Relaxed structures from a DFT study of these cases:
- Si on Ga's site with added H near the interface of Si3N4 on the polar faces of GaN
- Si on Ga's site near the interface of Si3N4 on the polar faces of GaN

They can include metastable forms and reference structures, such as a clean host or a free molecule. Learned potentials proposed many of the starting structures, and made any amorphous part.

A periodic cell (Ga74H22N146Si51), relaxed in r2SCAN:
293
Lattice="11.4786 0 0 -0.4415 11.4701 0 -0.2932 -0.2245 23.9293" pbc="T T T"
H 7.247 10.294 0.012
N 10.161 1.222 0.442
N 0.033 6.617 0.539
N 9.182 4.391 0.681
N 1.689 0.42 0.831
N 6.995 1.954 0.79
N 3.841 2.702 0.837
N 0.764 3.554 0.833
N 6.134 4.968 0.762
N 2.172 8.844 0.819
N 10.541 9.624 0.772
N 4.306 11.08 0.778
N 3.062 5.761 0.856
N 8.304 7.342 0.918
N 5.265 8.066 0.884
N 7.42 10.393 1.001
Ga 8.739 2.487 1.249
Ga 10.135 7.828 1.336
Ga 9.235 10.96 1.308
Ga 6.532 0.262 1.442
Ga 3.375 0.889 1.447
Ga 0.407 1.666 1.352
Ga 5.694 3.159 1.404
Ga 10.95 4.86 1.411
Ga 4.756 6.249 1.407
Ga 1.788 7.016 1.35
Ga 0.846 10.17 1.373
Ga 2.585 4.072 1.46
Ga 7.847 5.547 1.455
Ga 7 8.604 1.544
Ga 3.921 9.326 1.485
N 0.361 1.726 3.328
N 8.798 2.489 3.265
N 10.968 4.812 3.329
N 1.7 7.074 3.336
N 10.108 7.83 3.297
N 0.822 10.107 3.347
N 9.224 10.923 3.286
N 6.538 0.182 3.393
N 3.478 0.932 3.396
N 5.658 3.244 3.365
N 2.574 3.986 3.402
N 7.876 5.531 3.373
N 4.822 6.302 3.378
N 7.006 8.6 3.447
N 3.917 9.349 3.406
Ga 1.687 0.435 3.978
Ga 10.096 1.222 3.982
Ga 7.016 1.979 3.957
Ga 3.905 2.716 4.023
Ga 0.806 3.493 3.991
Ga 9.213 4.252 3.976
Ga 6.105 5.012 4.017
Ga 3.031 5.791 3.971
Ga -0.045 6.582 3.989
Ga 8.349 7.318 3.998
Ga 5.239 8.068 4.049
Ga 2.128 8.845 4.009
Ga 10.536 9.633 3.958
Ga 7.46 10.412 3.998
Ga 4.35 11.145 4.048
N 1.694 0.439 5.948
N 10.098 1.208 5.943
N 7.011 1.967 5.928
N 0.813 3.493 5.947
N 9.216 4.258 5.929
N 3.032 5.787 5.935
N -0.056 6.554 5.929
N 8.337 7.321 5.936
N 10.535 9.627 5.914
N 3.907 2.719 5.973
N 6.119 5.011 5.961
N 5.245 8.077 5.985
N 2.141 8.852 5.96
N 7.46 10.395 5.95
N 4.352 11.147 5.991
Ga 10.106 7.844 6.543
Ga 6.57 0.188 6.603
Ga 3.448 0.943 6.624
Ga 0.385 1.711 6.617
Ga 8.767 2.472 6.579
Ga 5.676 3.221 6.591
Ga 2.586 4.004 6.586
Ga 10.981 4.771 6.577
Ga 7.887 5.535 6.561
Ga 4.791 6.284 6.592
Ga 1.713 7.057 6.568
Ga 7.02 8.611 6.58
Ga 3.914 9.356 6.588
Ga 0.816 10.134 6.602
Ga 9.223 10.894 6.596
N 8.761 2.476 8.529
N 5.667 3.216 8.545
N 2.591 4.002 8.541
N 10.989 4.78 8.536
N 7.881 5.549 8.507
N 4.794 6.277 8.542
N 1.71 7.051 8.518
N 10.107 7.844 8.466
N 7.028 8.614 8.537
N 3.926 9.34 8.524
N 9.238 10.887 8.547
N 6.565 0.17 8.568
N 3.444 0.936 8.58
N 0.397 1.712 8.585
N 0.831 10.116 8.571
Ga 9.204 4.272 9.124
Ga -0.067 6.589 9.113
Ga 8.362 7.333 9.106
Ga 5.259 8.069 9.133
Ga 2.166 8.827 9.131
Ga 10.095 1.204 9.188
Ga 6.998 1.96 9.191
Ga 3.894 2.722 9.217
Ga 0.841 3.507 9.207
Ga 6.127 4.997 9.152
Ga 3.02 5.778 9.187
Ga 10.548 9.599 9.215
Ga 7.484 10.395 9.219
Ga 4.33 11.124 9.178
Ga 1.695 0.409 9.309
N 10.069 1.246 11.116
N 9.191 4.319 11.052
N 6.144 4.984 11.105
N 2.995 5.81 11.136
N -0.16 6.7 11.083
N 8.47 7.363 11.066
N 5.306 8.037 11.07
N 2.278 8.733 11.084
N 10.456 9.437 11.132
N 4.288 11.083 11.119
N 6.988 1.956 11.159
N 3.884 2.742 11.172
N 0.834 3.601 11.18
N 7.489 10.413 11.195
N 1.671 0.436 11.276
H 1.645 9.482 11.351
Ga 10.94 4.865 11.645
Ga 6.5 0.149 11.735
Ga 8.77 2.533 11.712
Ga 7.875 5.594 11.72
Ga 4.801 6.253 11.699
Si 10.08 7.854 11.669
Ga 7.053 8.607 11.695
Ga 0.345 1.795 11.808
Ga 5.656 3.205 11.774
Ga 1.66 7.048 11.813
Ga 4.003 9.28 11.764
Ga 3.449 0.928 11.864
Ga 2.604 4.052 11.915
Ga 9.257 10.981 11.966
Ga 0.17 10.616 12.626
H 0.249 1.814 13.35
N 9.998 7.768 13.432
H 3.775 1.125 13.45
N 6.075 0.003 13.56
N 8.915 2.944 13.567
N 10.794 5.186 13.579
N 8.084 5.771 13.635
N 5.006 6.095 13.594
N 6.984 8.264 13.57
N 1.408 7.131 13.72
N 4.071 8.671 13.743
N 5.55 3.141 13.847
N 2.931 4.275 13.794
N 8.957 0.038 14.034
H -0.019 4.52 14.01
H 6.522 3.372 14.084
Si 9.141 4.559 14.089
Si 8.398 7.419 14.107
H 4.27 9.608 14.13
N 1.607 9.803 14.067
Si -0.206 6.824 14.223
Si 5.5 7.597 14.189
Si 4.541 4.643 14.347
H 0.429 2.683 14.446
Si 2.393 8.332 14.503
H 9.27 10.995 14.527
Si 5.526 1.331 14.569
Si 6.91 11.215 14.661
Si 8.783 1.725 14.758
N 0.538 3.406 15.172
N 7.178 1.414 15.309
Si 2.163 3.899 15.268
Si 0.903 10.581 15.335
N 1.488 0.802 15.531
N 10.669 10.614 15.748
N 3.356 2.724 15.843
N 9.201 4.332 15.755
N 8.504 7.906 15.801
N 4.616 0.433 15.917
N 10.07 1.837 15.941
N 5.71 7.634 15.901
N 6.552 10.17 15.931
N -0.396 6.812 15.975
N 4.696 4.82 16.08
Si 10.605 3.455 16.187
N 2.815 8.021 16.186
Si -0.135 0.789 16.303
Si 2.994 1.167 16.293
H 9.045 5.125 16.364
N 1.947 5.257 16.391
Si 7.048 8.595 16.422
Si 9.81 7.608 16.885
Si 4.391 7.909 16.906
Si 5.245 10.852 16.93
H 6.395 2.04 17.048
Si 4.526 3.328 16.979
N 1.307 10.044 16.979
Si 0.493 5.757 17.137
Si 3.442 5.386 17.2
Si -0.35 10.205 17.365
N 11.065 4.218 17.617
Si 2.524 9.143 17.633
N 4.258 9.549 17.555
N 5.681 2.345 17.718
H 6.808 6.037 17.823
N 2.583 1.35 17.941
N -0.149 0.328 18.04
N 10.307 8.908 17.965
N 9.392 6.443 18.063
N 4.076 6.679 18.104
N 7.106 8.754 18.14
N 6.851 0.108 18.172
N 3.484 3.993 18.194
H 2.044 0.606 18.357
N 0.603 6.747 18.575
H 8.727 2.142 18.691
Si 7.926 5.987 18.778
Si 2.661 2.728 18.942
Si 7.373 10.35 18.876
Si 5.915 1.264 19.146
N 9.634 2.205 19.146
Si 10.059 3.883 19.057
N 8.352 4.425 19.325
Si 10.352 0.683 19.442
Si 10.562 6.51 19.355
N 2.117 8.824 19.362
N 8.973 10.664 19.519
Si 6.502 8.113 19.709
Si 10.102 9.284 19.665
Si 4.277 6.263 19.826
N 4.973 -0.073 19.95
Si 1.601 7.25 19.947
N 1.281 3.015 19.966
N 3.795 2.299 20.134
N 10.924 4.981 20.074
N 5.426 4.89 20.168
N 7.497 6.848 20.236
N 2.561 5.842 20.269
N 9.896 7.752 20.321
N 4.897 7.91 20.272
N 6.636 9.741 20.309
N 6.397 2.466 20.361
Si 7.112 4.034 20.428
N 2.141 0.302 20.516
Si 1.117 4.641 20.612
N -0.03 9.873 20.613
Si 1.719 10.046 20.598
Si 3.773 0.733 20.796
Si 4.894 3.356 20.757
Si 4.78 9.724 20.802
N 10.988 0.92 21.15
Si 1.129 1.583 21.058
H -0.384 10.695 21.121
Si 8.689 7.353 21.468
H 0.165 8.219 21.526
N 0.703 7.353 21.565
N 3.141 9.861 21.685
Si 7.26 10.082 21.909
N 8.363 0.273 22.148
N 7.364 4.29 22.169
N 0.77 4.816 22.32
N 8.202 8.731 22.313
N 4.52 3.626 22.416
N 9.541 6.012 22.364
N 5.533 10.137 22.401
H 7.562 0.807 22.509
N 4.081 0.928 22.472
Si 9.802 1.246 22.505
N 1.678 2.29 22.537
N 10.121 3.022 22.52
H 5.499 6.11 22.565
Si -0.168 6.223 22.646
Si 8.968 4.381 22.834
Si 5.79 4.711 22.942
Si 3.431 2.394 23.044
Si 0.381 3.339 23.041
Si 4.055 10.816 22.958
H 1.941 8.62 23.727
H 10.176 9.385 23.68
H 7.956 7.265 23.836
H 5.007 7.894 23.793

A periodic cell (Ga74H22N146Si51, charge +2), relaxed in r2SCAN:
293
Lattice="11.4786 0 0 -0.4415 11.4701 0 -0.2932 -0.2245 23.9293" pbc="T T T"
H 7.242 10.302 0.027
N 10.158 1.23 0.447
N 0.031 6.629 0.547
N 9.183 4.403 0.69
N 6.991 1.966 0.808
N 3.838 2.713 0.845
N 0.76 3.565 0.842
N 6.129 4.98 0.77
N 2.166 8.857 0.838
N 10.537 9.635 0.79
N 4.302 11.09 0.786
N 1.684 0.432 0.851
N 3.056 5.775 0.876
N 8.303 7.354 0.934
N 5.263 8.078 0.902
N 7.416 10.403 1.016
Ga 8.737 2.499 1.252
Ga 10.133 7.839 1.349
Ga 9.23 10.972 1.317
Ga 0.401 1.679 1.361
Ga 5.69 3.172 1.412
Ga 10.949 4.874 1.422
Ga 4.751 6.261 1.419
Ga 1.783 7.029 1.366
Ga 0.84 10.182 1.388
Ga 6.528 0.273 1.45
Ga 3.372 0.9 1.457
Ga 2.581 4.084 1.468
Ga 7.844 5.559 1.463
Ga 3.916 9.337 1.497
Ga 6.997 8.614 1.562
N 0.353 1.743 3.344
N 8.795 2.507 3.279
N 10.965 4.833 3.347
N 10.104 7.847 3.319
N 9.217 10.939 3.304
N 6.532 0.197 3.409
N 3.473 0.949 3.412
N 5.652 3.262 3.377
N 2.567 4.003 3.416
N 7.873 5.549 3.389
N 4.814 6.317 3.396
N 1.691 7.091 3.359
N 3.908 9.364 3.421
N 0.814 10.123 3.369
N 7.001 8.613 3.471
Ga 1.68 0.452 3.982
Ga 10.089 1.238 3.989
Ga 7.011 1.997 3.955
Ga 3.899 2.735 4.026
Ga 0.8 3.51 3.997
Ga 9.209 4.269 3.985
Ga 6.101 5.03 4.022
Ga 3.022 5.808 3.98
Ga -0.052 6.601 4.012
Ga 8.348 7.334 4.012
Ga 2.12 8.862 4.021
Ga 10.529 9.649 3.968
Ga 7.454 10.428 4.005
Ga 5.228 8.084 4.059
Ga 4.342 11.159 4.054
N 7.006 1.989 5.937
N 10.527 9.65 5.941
N 1.685 0.459 5.967
N 10.091 1.225 5.964
N 3.9 2.745 5.984
N 0.804 3.514 5.965
N 9.213 4.279 5.952
N 6.115 5.035 5.975
N 3.017 5.809 5.958
N -0.067 6.582 5.971
N 8.339 7.345 5.966
N 5.228 8.098 6.004
N 2.128 8.875 5.983
N 7.451 10.413 5.97
N 4.34 11.162 6.006
Ga 6.556 0.212 6.59
Ga 3.443 0.968 6.615
Ga 0.378 1.733 6.615
Ga 8.76 2.492 6.58
Ga 5.671 3.244 6.586
Ga 2.576 4.024 6.592
Ga 10.979 4.792 6.59
Ga 7.881 5.557 6.564
Ga 4.78 6.301 6.593
Ga 1.709 7.086 6.592
Ga 10.101 7.878 6.571
Ga 7.004 8.625 6.574
Ga 3.894 9.374 6.605
Ga 0.808 10.155 6.607
Ga 9.213 10.914 6.598
N 8.759 2.496 8.547
N 5.666 3.241 8.55
N 7.881 5.579 8.528
N 10.106 7.904 8.538
N 7.005 8.623 8.545
N 6.545 0.197 8.563
N 3.44 0.968 8.582
N 0.386 1.732 8.603
N 2.576 4.021 8.561
N 10.992 4.805 8.571
N 4.782 6.291 8.552
N 1.703 7.09 8.56
N 3.893 9.358 8.556
N 0.81 10.148 8.605
N 9.213 10.907 8.582
Ga 9.202 4.295 9.115
Ga 6.12 5.02 9.147
Ga -0.067 6.615 9.119
Ga 8.347 7.363 9.102
Ga 5.231 8.081 9.128
Ga 10.089 1.228 9.186
Ga 6.989 1.982 9.18
Ga 3.896 2.752 9.21
Ga 0.838 3.515 9.23
Ga 3.01 5.797 9.188
Ga 2.139 8.866 9.21
Ga 10.539 9.668 9.229
Ga 7.435 10.407 9.177
Ga 4.315 11.147 9.166
Ga 1.702 0.448 9.273
N 10.07 1.217 11.139
N 9.201 4.34 11.051
N 6.152 5.006 11.111
N 2.981 5.811 11.144
N -0.172 6.75 11.119
N 8.498 7.429 11.096
N 5.272 8.04 11.074
N 4.271 11.098 11.109
N 6.993 1.967 11.157
N 3.891 2.762 11.172
N 0.82 3.55 11.24
N 2.159 8.834 11.178
N 7.42 10.398 11.157
N 1.693 0.414 11.268
N 10.507 9.585 11.375
Ga 10.95 4.866 11.637
Ga 6.462 0.169 11.715
Ga 8.772 2.551 11.69
Ga 7.884 5.609 11.696
Ga 4.788 6.255 11.706
Si 10.091 7.898 11.66
Ga 7.003 8.606 11.696
Ga 3.954 9.289 11.739
Ga 5.666 3.221 11.776
Ga 1.686 7.074 11.808
Ga 3.481 0.966 11.864
Ga 0.346 1.718 11.859
Ga 2.604 4.053 11.93
Ga 9.093 11.005 11.876
Ga 0.969 10.101 12.017
H 3.727 1.108 13.444
H 0.208 1.526 13.395
N 6.095 -0.002 13.547
N 8.958 2.951 13.539
N 10.019 7.83 13.523
N 10.806 5.202 13.575
N 8.138 5.786 13.609
N 5.015 6.099 13.6
N 6.969 8.269 13.575
N 1.431 7.116 13.733
N 4.061 8.689 13.738
N 2.946 4.282 13.797
N 9.024 -0.015 13.926
N 5.573 3.133 13.861
H 10.234 8.774 13.869
H -0.011 4.511 14.003
N 1.539 9.783 13.957
H 6.544 3.374 14.092
Si 9.165 4.554 14.088
H 4.274 9.627 14.118
Si 8.315 7.387 14.165
Si 5.473 7.608 14.2
Si -0.12 6.737 14.296
H 0.45 2.647 14.446
Si 4.551 4.644 14.36
Si 2.407 8.336 14.495
H 9.321 10.989 14.503
Si 5.587 1.329 14.582
Si 6.951 11.185 14.619
Si 8.835 1.718 14.71
N 0.543 3.409 15.124
N 7.257 1.38 15.269
Si 2.176 3.896 15.266
Si 0.911 10.593 15.26
N 1.517 0.798 15.499
N 9.212 4.32 15.746
N 10.677 10.609 15.658
N 3.366 2.729 15.839
N 8.501 7.893 15.814
N 4.652 0.449 15.901
N 10.103 1.822 15.893
N 5.711 7.645 15.901
N 6.591 10.175 15.917
N -0.39 6.784 15.997
N 4.706 4.827 16.084
Si 10.621 3.442 16.177
N 2.817 8.03 16.164
Si -0.108 0.781 16.279
Si 3.017 1.171 16.284
H 9.042 5.091 16.38
N 1.948 5.253 16.385
Si 7.043 8.601 16.444
Si 9.808 7.578 16.909
Si 4.388 7.915 16.909
N 1.299 10.011 16.889
Si 5.272 10.862 16.929
Si 4.535 3.334 16.984
H 6.431 2.066 17.077
Si 3.444 5.387 17.203
Si 0.506 5.728 17.172
Si -0.354 10.179 17.301
N 4.255 9.565 17.524
N 11.078 4.197 17.609
Si 2.52 9.157 17.616
N 5.69 2.352 17.719
H 6.814 6.027 17.827
N 2.582 1.347 17.923
N 10.302 8.902 17.933
N -0.148 0.296 17.988
N 9.394 6.416 18.071
N 4.066 6.689 18.099
N 7.101 8.758 18.146
N 6.851 0.113 18.17
N 3.484 3.993 18.189
H 2.064 0.597 18.355
N 0.602 6.743 18.578
H 8.724 2.127 18.696
Si 7.922 5.972 18.795
Si 2.671 2.721 18.942
Si 7.373 10.356 18.885
N 9.653 2.19 19.104
Si 10.062 3.869 19.062
Si 5.902 1.267 19.16
N 8.359 4.411 19.336
N 2.107 8.839 19.335
Si 10.366 0.671 19.423
Si 10.565 6.498 19.372
N 8.983 10.661 19.495
Si 6.505 8.114 19.724
Si 10.107 9.285 19.65
Si 4.281 6.263 19.832
N 4.975 -0.082 19.949
Si 1.604 7.258 19.948
N 1.302 3.017 19.969
N 3.83 2.282 20.105
N 10.934 4.966 20.07
N 5.428 4.888 20.161
N 7.5 6.846 20.241
N 2.564 5.85 20.265
N 9.893 7.756 20.308
N 4.896 7.913 20.267
N 6.643 9.743 20.315
N 6.408 2.462 20.372
Si 7.119 4.026 20.445
N 2.142 0.311 20.505
Si 1.13 4.642 20.622
N -0.029 9.88 20.59
Si 1.719 10.056 20.589
Si 3.777 0.726 20.8
Si 4.899 3.355 20.76
Si 4.78 9.725 20.809
N 10.989 0.925 21.133
Si 1.13 1.587 21.062
H -0.389 10.692 21.11
Si 8.695 7.358 21.475
H 0.161 8.223 21.518
N 0.7 7.358 21.555
N 3.137 9.868 21.678
Si 7.261 10.085 21.921
N 8.364 0.276 22.144
N 7.363 4.297 22.178
N 0.774 4.822 22.325
N 8.207 8.736 22.317
N 4.515 3.629 22.414
N 9.549 6.017 22.362
N 5.53 10.137 22.405
H 7.56 0.819 22.484
N 4.078 0.932 22.474
Si 9.801 1.251 22.505
N 1.675 2.292 22.542
N 10.12 3.026 22.521
H 5.49 6.114 22.564
Si -0.162 6.231 22.655
Si 8.969 4.388 22.843
Si 5.784 4.718 22.949
Si 0.38 3.345 23.049
Si 4.052 10.82 22.965
Si 3.428 2.398 23.053
H 1.933 8.632 23.745
H 10.175 9.395 23.698
H 5.007 7.907 23.812
H 7.954 7.281 23.852

A periodic cell (Ga74H22N146Si51, charge +2), relaxed in r2SCAN:
293
Lattice="11.4786 0 0 -0.4415 11.4701 0 -0.2932 -0.2245 23.9293" pbc="T T T"
H 7.247 10.3 0.029
N 10.159 1.232 0.449
N 0.032 6.63 0.547
N 9.183 4.405 0.691
N 6.993 1.967 0.81
N 3.839 2.714 0.846
N 0.761 3.567 0.842
N 6.13 4.981 0.771
N 2.168 8.858 0.838
N 10.539 9.636 0.79
N 4.303 11.091 0.788
N 1.686 0.434 0.851
N 3.058 5.776 0.876
N 8.304 7.354 0.936
N 5.265 8.079 0.904
N 7.418 10.403 1.018
Ga 8.738 2.5 1.254
Ga 10.135 7.84 1.349
Ga 9.232 10.973 1.318
Ga 0.402 1.68 1.361
Ga 5.691 3.173 1.414
Ga 10.95 4.875 1.422
Ga 4.753 6.262 1.419
Ga 1.784 7.03 1.365
Ga 0.842 10.183 1.387
Ga 6.529 0.273 1.451
Ga 3.374 0.902 1.459
Ga 2.582 4.085 1.469
Ga 7.845 5.559 1.465
Ga 3.917 9.338 1.498
Ga 6.999 8.614 1.563
N 0.357 1.743 3.345
N 8.798 2.507 3.281
N 10.967 4.832 3.348
N 10.107 7.847 3.319
N 9.22 10.939 3.304
N 6.534 0.196 3.41
N 3.475 0.949 3.413
N 5.655 3.262 3.38
N 2.57 4.003 3.418
N 7.876 5.548 3.391
N 4.817 6.317 3.397
N 1.694 7.091 3.358
N 3.91 9.364 3.422
N 0.818 10.123 3.368
N 7.004 8.613 3.472
Ga 1.682 0.451 3.983
Ga 10.093 1.237 3.989
Ga 7.014 1.996 3.955
Ga 3.901 2.735 4.027
Ga 0.803 3.51 3.998
Ga 9.213 4.268 3.986
Ga 6.104 5.03 4.023
Ga 3.025 5.808 3.98
Ga -0.048 6.601 4.011
Ga 8.351 7.334 4.012
Ga 2.122 8.862 4.022
Ga 10.533 9.649 3.967
Ga 7.458 10.428 4.004
Ga 5.231 8.084 4.059
Ga 4.344 11.158 4.055
N 7.01 1.987 5.938
N 10.532 9.65 5.938
N 1.688 0.457 5.968
N 10.096 1.222 5.965
N 3.903 2.743 5.987
N 0.81 3.512 5.967
N 9.219 4.277 5.954
N 6.12 5.033 5.978
N 3.022 5.807 5.959
N -0.061 6.581 5.969
N 8.344 7.343 5.966
N 5.231 8.096 6.004
N 2.131 8.874 5.983
N 7.457 10.412 5.969
N 4.343 11.16 6.007
Ga 6.56 0.209 6.589
Ga 3.446 0.966 6.616
Ga 0.382 1.731 6.618
Ga 8.765 2.488 6.579
Ga 5.675 3.24 6.585
Ga 2.58 4.024 6.594
Ga 10.986 4.792 6.589
Ga 7.887 5.555 6.564
Ga 4.784 6.3 6.592
Ga 1.713 7.085 6.594
Ga 10.108 7.878 6.569
Ga 7.007 8.625 6.571
Ga 3.897 9.372 6.606
Ga 0.811 10.153 6.611
Ga 9.219 10.911 6.6
N 8.766 2.489 8.548
N 7.89 5.575 8.533
N 10.115 7.903 8.53
N 7.008 8.622 8.541
N 6.55 0.193 8.563
N 3.443 0.965 8.585
N 0.392 1.73 8.608
N 5.67 3.235 8.55
N 2.583 4.021 8.566
N 11.002 4.804 8.569
N 4.787 6.288 8.553
N 1.71 7.087 8.561
N 3.897 9.354 8.557
N 0.814 10.146 8.606
N 9.222 10.901 8.581
Ga 9.217 4.286 9.104
Ga 6.123 5.014 9.134
Ga -0.063 6.618 9.127
Ga 8.359 7.37 9.091
Ga 5.236 8.079 9.127
Ga 10.096 1.218 9.19
Ga 6.995 1.975 9.178
Ga 3.898 2.748 9.21
Ga 0.844 3.514 9.232
Ga 3.016 5.799 9.195
Ga 2.14 8.864 9.213
Ga 10.546 9.66 9.248
Ga 7.445 10.405 9.175
Ga 4.32 11.143 9.165
Ga 1.706 0.442 9.28
N 9.219 4.326 11.05
N 10.077 1.206 11.145
N 6.168 4.996 11.108
N -0.165 6.748 11.111
N 8.499 7.427 11.08
N 5.276 8.034 11.076
N 4.276 11.091 11.109
N 6.999 1.956 11.157
N 3.896 2.759 11.177
N 0.829 3.551 11.243
N 2.999 5.814 11.157
N 2.158 8.833 11.179
N 7.432 10.393 11.155
N 1.698 0.409 11.282
N 10.513 9.576 11.354
Ga 10.967 4.876 11.636
Ga 7.916 5.619 11.592
Ga 6.471 0.154 11.713
Ga 8.778 2.535 11.686
Ga 4.807 6.248 11.707
Si 10.095 7.891 11.726
Ga 7.008 8.604 11.686
Ga 3.95 9.281 11.737
Ga 5.672 3.207 11.771
Ga 1.681 7.074 11.815
Ga 3.488 0.957 11.862
Ga 0.353 1.716 11.863
Ga 2.61 4.055 11.93
Ga 9.114 10.979 11.886
Ga 0.953 10.086 12.032
H 3.785 1.117 13.448
H 0.202 1.547 13.399
N 6.09 -0.038 13.541
N 8.93 2.937 13.543
N 9.983 7.751 13.469
N 10.761 5.202 13.571
N 8.07 5.777 13.636
N 5.123 6.057 13.612
N 6.976 8.264 13.57
N 1.397 7.119 13.73
N 4.052 8.652 13.735
N 2.947 4.304 13.8
N 9.024 -0.028 13.936
N 5.567 3.116 13.858
H 7.091 5.58 13.898
H -0.056 4.518 14.011
N 1.557 9.797 13.962
H 6.543 3.312 14.103
Si 9.185 4.52 14.092
Si 8.411 7.521 14.146
H 4.261 9.591 14.117
Si 5.479 7.614 14.208
Si -0.201 6.816 14.256
H 0.442 2.657 14.447
Si 4.549 4.622 14.37
Si 2.379 8.327 14.496
H 9.322 10.958 14.503
Si 5.557 1.294 14.564
Si 6.946 11.17 14.618
Si 8.824 1.694 14.715
N 0.531 3.422 15.122
N 7.239 1.366 15.254
Si 2.164 3.909 15.267
Si 0.893 10.595 15.257
N 1.507 0.805 15.494
N 10.667 10.627 15.675
N 3.354 2.734 15.834
N 9.192 4.324 15.75
N 8.498 7.913 15.823
N 4.636 0.441 15.897
N 10.093 1.829 15.896
N 5.706 7.642 15.907
N 6.579 10.169 15.92
N -0.405 6.799 15.984
N 4.71 4.821 16.088
Si 10.612 3.446 16.183
N 2.809 8.031 16.165
Si -0.113 0.79 16.285
Si 3.004 1.173 16.279
H 9.06 5.118 16.368
N 1.947 5.26 16.387
Si 7.038 8.601 16.453
Si 9.812 7.599 16.908
Si 4.379 7.916 16.911
N 1.295 10.022 16.89
Si 5.263 10.861 16.929
Si 4.525 3.328 16.985
H 6.417 2.054 17.068
Si 3.441 5.386 17.209
Si 0.497 5.75 17.152
Si -0.357 10.194 17.308
N 4.248 9.565 17.527
N 11.069 4.212 17.605
Si 2.511 9.161 17.615
N 5.68 2.344 17.714
H 6.809 6.036 17.83
N 2.579 1.35 17.921
N 10.305 8.915 17.943
N -0.148 0.312 17.999
N 9.389 6.43 18.067
N 4.065 6.688 18.099
N 6.845 0.113 18.169
N 3.479 3.991 18.189
N 7.098 8.76 18.153
H 2.067 0.596 18.355
N 0.597 6.752 18.57
H 8.709 2.139 18.729
Si 7.921 5.983 18.794
Si 2.665 2.721 18.944
Si 7.37 10.36 18.888
N 9.65 2.201 19.108
Si 10.059 3.88 19.06
Si 5.898 1.268 19.159
N 8.355 4.42 19.334
N 2.101 8.845 19.336
Si 10.363 0.681 19.427
Si 10.562 6.507 19.367
N 8.978 10.67 19.5
Si 6.502 8.118 19.729
Si 10.104 9.293 19.656
Si 4.277 6.268 19.834
Si 1.599 7.262 19.943
N 4.972 -0.079 19.951
N 1.296 3.02 19.969
N 3.826 2.284 20.107
N 10.932 4.976 20.067
N 5.424 4.892 20.162
N 7.497 6.85 20.245
N 2.559 5.853 20.261
N 9.89 7.762 20.309
N 4.892 7.917 20.27
N 6.639 9.747 20.319
N 6.405 2.467 20.366
Si 7.115 4.033 20.443
N 2.139 0.314 20.506
Si 1.125 4.647 20.619
N -0.032 9.884 20.601
Si 1.715 10.059 20.593
Si 3.774 0.729 20.802
Si 4.896 3.358 20.76
Si 4.777 9.729 20.811
N 10.986 0.929 21.138
Si 1.127 1.59 21.063
H -0.391 10.698 21.119
Si 8.693 7.362 21.476
H 0.159 8.226 21.518
N 0.698 7.361 21.553
N 3.134 9.871 21.68
Si 7.258 10.089 21.923
N 8.361 0.28 22.148
N 7.361 4.299 22.178
N 0.772 4.825 22.323
N 8.205 8.74 22.319
N 4.515 3.631 22.415
N 9.547 6.02 22.363
N 5.527 10.14 22.407
H 7.558 0.822 22.492
N 4.076 0.934 22.476
Si 9.799 1.255 22.507
N 1.674 2.296 22.543
N 10.12 3.03 22.523
H 5.489 6.116 22.567
Si -0.164 6.233 22.653
Si 8.967 4.391 22.843
Si 5.784 4.719 22.95
Si 0.38 3.348 23.049
Si 4.05 10.823 22.967
Si 3.427 2.401 23.054
H 1.935 8.634 23.745
H 10.176 9.397 23.698
H 5.01 7.908 23.813
H 7.955 7.28 23.853
